Calculated properties

Au<sub>5</sub>AgSb (P4/mmm), -3% biaxial strain in the (100) plane
functional: r²SCAN
cell volume per atom: 19 Å³ per atom

C<sub>7</sub>H<sub>10</sub>O<sub>5</sub> (P1), at 2 GPa
functional: rVV10
lowest ω<sub>opt</sub>(Γ) (< 0 if imaginary): 91.01 cm^-1

SrBi<sub>2</sub>PbO<sub>6</sub> (R3), on the lattice of SrBi2TiO6
functional: HSE06+BSE
median photon energy hν for optical transitions: 5.967 eV

HgGa2SSe3 (P1)
functional: HSE
calculated smallest direct gap: 2.025 eV
harmonic average of the effective mass of holes over crystal directions: 0.359 m0

Ca<sub>2</sub>Co<sub>2</sub>SiN (Immm), -0.5% biaxial strain in the (010) plane
functional: r²SCAN
cell volume per atom: 16 Å³ per atom

Li<sub>2</sub>HgSiSSe<sub>3</sub> (P1), P1 order with 67% unlike pairs
functional: PET-OMat-S (machine-learned potential)
total energy minus that of the Cm configuration in which 67% of pairs are unlike: 1.933 meV atom⁻¹

Sn2Pb2SSeTe2 (R3m)
functional: WC
remark: doubtful: it includes the strain energy of another functional's geometry
ΔE<sub>f</sub>: -0.5 eV per atom

ordered SrAl<sub>1.5</sub>Ga<sub>0.5</sub>Se<sub>4</sub> (Pm), on the lattice of Ba2Al3GaSe8
functional: DD-RSH-CAM
calculated smallest direct gap: 4.230 eV

MgTiBr<sub>6</sub> (R-3)
functional: evGW0@r²SCAN
calculated smallest direct gap: 3.240 eV

KCO2H (Cmcm), +2% biaxial strain in the (100) plane
functional: PET-OMat-S (machine-learned potential)
cell volume per atom: 15 Å³ per atom

ordered Zn<sub>0.2</sub>Hg<sub>0.8</sub>Se<sub>0.2</sub>Te<sub>0.8</sub> (Imm2)
functional: r²SCAN
cell volume per atom: 33 Å³ per atom

ScZr2As (Cmcm)
functional: MACE-MPA-0 (machine-learned potential)
remark: without LO-TO splitting
maximum zone-center phonon frequency (no LO-TO splitting): 207 cm^-1

SnHg<sub>2</sub>F<sub>6</sub> (P-62m)
functional: GGA-PBEsol
cell volume per atom: 16 Å³ per atom

SnS2, sheet, -2.4% biaxial strain in its plane
functional: LDA
remark: without LO-TO splitting
maximum zone-center phonon frequency (no LO-TO splitting): 378 cm^-1

WLi<sub>6</sub> (Fm-3m)
functional: GGA-PBEsol
remark: doubtful: a missing or small moment may come from starting with too little spin, or none
ΔE<sub>f</sub>: 0.8 eV per atom

Bi<sub>4</sub>O<sub>3</sub>Te<sub>3</sub> (R3m)
functional: MACE-MPA-0+D3(BJ) (machine-learned potential)
ΔE<sub>f</sub>: -0.6 eV per atom

CuAlC<sub>4</sub>N<sub>4</sub> (P-43m)
functional: PBEsol+DMFT
calculated energy gap: 5.3 eV

Au3SO4F (P-43m)
functional: SevenNet-l3i5 (machine-learned potential)
ΔE<sub>f</sub>: -0.4 eV per atom

ordered Y<sub>3</sub>Sc<sub>0.5</sub>Al<sub>0.5</sub>N<sub>4</sub> (P2/m)
functional: r²SCAN-L
remark: doubtful
effective mass of electrons: 0.24 m0

Ta3ZnN (Cmcm), at 2 GPa
functional: r²SCAN+SOC
near-Fermi-level density of states (DOS, window half-width ≈ 0.2 eV): 0.321 states/eV per atom

ordered Cd<sub>0.75</sub>Zn<sub>0.25</sub>S<sub>0.5</sub>Te<sub>0.5</sub> (R3m)
functional: WC
ΔE<sub>f</sub>: -0.5 eV per atom

FePt2Zn (P4/mmm)
functional: GGA-PBEsol
polycrystalline longitudinal elastic wave velocity v<sub>l</sub>: 4.657 km/s
polycrystalline shear wave velocity: 2.395 km/s
Debye temperature (elastic): 333.6 K

Co<sub>2</sub>Pt<sub>2</sub>NiAl (C2/m), +3% uniaxial strain along [001], other dimensions held
functional: GGA-PBEsol
magnetic moment per atom: 0.6 μB per atom

In<sub>2</sub>AsPS<sub>6</sub> (Pmmm)
functional: AM05
harmonic average of the effective mass of holes over crystal directions: 0.992 m0